Q: What does MACE-MPA-0 (machine-learned potential) give for Sr₃CaZn₄O₈ (Pm)?
A: The incompressibility is 84 GPa.

Q: What does r²SCAN give for the RhSn₄(110) surface (Ccce) (slab thickness = 5.5 Å)?
A: The density of states N(E) averaged over approximately E_F ± 0.2 eV is 0.443 states/eV per atom.

Q: What does r²SCAN give for the Ti₂CSb(101̄0) surface (P6₃/mmc) (slab thickness = 11.1 Å)?
A: The mean nearest-neighbor separation is 2.286 Å, the vertical distance between the film's topmost and bottommost nuclei is 10.49 Å and the shortest nearest-neighbor distance is 2.025 Å.

Q: What does TM give for CuBiSeTe (R3̄m) (remark: doubtful: it includes the strain energy of another functional's geometry)?
A: The E_f is -0.17 eV atom⁻¹.

Q: What does r²SCAN give for Mg₄Pt₂GaSi (P6̄m2)?
A: The unit-cell edge length a is 4.313 Å, the unit cell dimension c is 8.575 Å, the crystallographic density D_x is 7.034 g cm⁻³, the mean nearest-neighbor separation is 2.657 Å and the shortest nearest-neighbor distance is 2.490 Å.

Q: What does r²SCAN give for the PtNi₂Ga(100) surface (I4̄m2) (slab thickness = 5.6 Å)?
A: The mean nearest-neighbor separation is 2.519 Å, the vertical distance between the film's topmost and bottommost nuclei is 3.834 Å and the shortest nearest-neighbor distance is 2.470 Å.

Q: What does r²SCAN give for P replacing Se (P_Se) in Zn₇S₄Se₃ (R3) (1/6 substitution)?
A: The energy of substitution is 2.31 eV.

Task: estimate the HLE16 result for a two-dimensional (2D) nanosheet of AgC₄N₃ (silver tricyanomethanide) (Ima2) (2 layers thick).
Answer: ionisation energy 7.74 eV

Q: What does HSE12s give for a neutral Ge-on-Mo antisite in Nb4MoGe3 (C2/c) (32-atom cell)?
A: The density of states N(E) averaged over approximately E_F ± 0.4 eV is 0.451 states/eV per atom.

Q: What does r²SCAN give for Pb replacing Ag (Pb_Ag) in ScAg₄ (I4/m) (x_Pb = 6.25%)?
A: The density of states N(E) averaged over approximately E_F ± 0.4 eV is 0.338 states/eV per atom.

Task: estimate the r²SCAN result for a neutral Si antisite on the Co site (Si_Co) in ThCr2Si2-type LaCo₂Si₂ (25-atom supercell).
Answer: density of states N(E) averaged over approximately E_F ± 0.4 eV 0.628 states/eV per atom

Q: What does r²SCAN give for As replacing S (As_S) (site 1 of 5) in Cd₅ZnS₅Se (Cm) (x_As = 10%) (remark: doubtful)?
A: The M_tot per cell is 0.265 μB and the max. atomic spin moment m_s is 0.081 μB.